First-principles data

r2SCAN+rVV10 gives the (101) surface plane of Cd$_{5}$OS$_{4}$ in P2$_{1}$ a surface formation energy of 0.60 J/m^2.

the RPA on formation and cohesion (on r2SCAN's orbitals) predicts that IrLi$_{2}$F$_{6}$ in P-31m has a RPA cohesive energy of 3.85 eV/atom and a RPA formation energy of -2.24 eV/atom.

r²SCAN gives CaAs2O6 in P-31m a ΔH$_{f}$ of -1.94 eV/atom.

r2SCAN+U predicts that YPrO$_{3}$ in Pnma has a bulk elastic modulus of 146 GPa.